Simulation summary

Lu₂PbCl₂ (R3̄m), nanosheet, 1L nanosheet | HSE03 | calculated direct gap Eg,dir 0.964 eV